Calculated properties

Formula; Symmetry; Functional; Average Bader volume of Ag [Å^3]; Average Bader volume of Se [Å^3]
Ag3Se2; C2/m; DFT (r2SCAN); 17.9; 24.1